Calculated properties

At the r2SCAN+rVV10 level, a Si atom (in SiH3; bonded to 3 H, and to O of the surface) of reacted Si2H6 (split into SiH3 (on O) and SiH3 (on Hf)) on clean (-111) face of HfO2 in the monoclinic phase (at a coverage of 0.76/nm²) (remark: other products may be lower) shows a shortest Si–H bond length of 1.48 Å, a length of the longest silicon–hydrogen bond of 1.53 Å, a bond length between adsorbate Si and surface O of 1.63 Å and a height above the topmost non-hydrogen atom of the adsorbate-free surface of 1.6 Å.

At the GGA-PBEsol level, GeTe (germanium monotelluride) (R3m) (polar rhombohedral structure, in tension along [0001], other stresses relaxed) shows a Cauchy stress at 12.5% tensile strain of 3.07 GPa, a Cauchy stress at 13.8% tensile strain of 3.16 GPa, a Cauchy stress at 15% tensile strain of 3.16 GPa, a Cauchy stress at 17.5% tensile strain of 3.12 GPa and a Cauchy stress at 20% tensile strain of 3.02 GPa.

According to rev-vdW-DF2//r2SCAN+rVV10, Hf(NMe2)4 adsorbed on bare anatase TiO2(101) (non-dissociative adsorption, θ = 0.52 nm⁻²) (remark: not checked against measurements; partly dissociated, with a bond stretched by over 18%) has an adsorption energy, negative when adsorption is favourable of -2.91 eV.

At the LAK with a full core hole on r2SCAN geometries level, an O atom (neighbours Zn at 1.91 Å (which has 4 O), Zn at 1.98 Å (3 O), In at 2.11 Å (6 O)) in a-In–Ga–Zn–O with cation ratio In:Ga:Zn = 2:2:1 (undefected host, quenched structure no. 3, broadening width 1 eV, energies corrected to reproduce the experimental peak in ZnO) (remark: not checked against measurements; a learned potential made the glass) shows an O K-edge XAS peak cross-section (1st of 3 peaks) of 0.91 Mb, a peak absorption cross section at the oxygen K edge (2nd peak out of 3) of 0.71 Mb and an O K-edge XAS peak height (absolute cross section, 3rd of 3 peaks) of 0.35 Mb.